Simulation summary

[r²SCAN+rVV10] In4S7Sn (space group No. 7): hole eff. mass (12° from [10−1]) = 1.5 m0, m_h* along b = 1.9 m0, hole eff. mass (19° from [101]) = 5.9 m0
[r²SCAN+rVV10] C12H19NNiSi (space group No. 2): electron effective mass along the b axis = 4.3 m0, electron mass 11° off the [101] direction = 30 m0
[r²SCAN+SOC] C15H11Cl2N3O2S (space group No. 2): spin-splitting energy ΔE (VB) = 0.00 meV, VB spin-splitting coefficient α = 0.00 eV Å, conduction band spin-splitting energy = 0.00 meV, SOC-induced spin-splitting parameter α (conduction band) = 0.00 eV Å
[r²SCAN] AuSY2 (space group No. 63): imaginary part of the interband dielectric function at 3 eV = 3.5, imaginary part of the interband dielectric function at 5 eV = 6.0
[r²SCAN] Ca3Ga2Pd2 (space group No. 57): partial DOS of Ca 3d states at E_F per eV and Ca atom = 0.25, partial DOS of Pd 4d states at E_F per eV and Pd atom = 0.13, partial DOS of Ga 4s states at E_F per eV and Ga atom = 0.019, partial DOS of Ga 4p states at E_F per eV and Ga atom = 0.78
[r²SCAN] GeK2O2 (space group No. 2): hole effective mass m_h* at 6° from [010] = 0.94 m0, hole eff. mass (9° from [1−11]) = 5.5 m0, hole eff. mass (20° from [10−1]) = 7.9 m0
[r²SCAN] Ba3InPd3 (space group No. 63): hyperbolic bandwidth = 0.00 eV, ⟨ε_2^inter⟩ (800–2500 nm) = 32
[r²SCAN] HfZrAl2 (space group P4/mmm): CIELAB lightness = 75, redness (a*) = 1, CIELAB yellow-blue coordinate b* = 1, C*_ab = 1
[r²SCAN] Ca3CrN4 (space group No. 61): average Bader volume of Ca = 12.8 Å3, average Bader volume of Cr = 7.6 Å3, average Bader volume of N = 17.8 Å3
[r²SCAN] EuF7Na3 (space group No. 8): mean Bader charge on sodium atoms = 0.91 e, mean Bader charge on europium atoms = 2.44 e, mean Bader charge on fluorine atoms = -0.74 e
[HSE06] langasite-type Ga5La3O14Zr: calculated energy gap = 5.6 eV
[r²SCAN] As4Ca2Cu3Pd (space group No. 115): ρλ along the worst axis = 23.4 ×10⁻¹⁶ Ω m²
[r²SCAN] Ca3Ce2P6Zr (space group No. 12): conduction-band effective mass at 19° from the normal to the (001) plane = 1.1 m0, electron effective mass along the b axis = 1.5 m0, effective mass m_n* for electrons 19° away from the a axis = 1.9 m0
[r²SCAN+U+rVV10] Cl6CsNiSb (space group No. 149): net magnetization = 0.2 μB/atom
[r²SCAN+rVV10] Se2Sr3Te (space group No. 71): elastic constant C11 = 78.5 GPa, elastic constant C12 = 13.2 GPa, elastic constant C13 = 36.8 GPa, elastic constant C22 = 100 GPa, elastic constant C23 = 13.0 GPa, elastic constant C33 = 78.4 GPa
[r²SCAN+rVV10] BeBr4KTl (space group No. 11): K 3p orbital occupancy per atom = 6.0, centroid of the occupied K 3p PDOS (E_VBM = 0) = -11.95 eV, Tl 6s orbital occupancy per atom = 2.0, centroid of the occupied Tl 6s PDOS (E_VBM = 0) = -3.07 eV, Tl 6p orbital occupancy per atom = 0.7, Br 4p orbital occupancy per atom = 5.4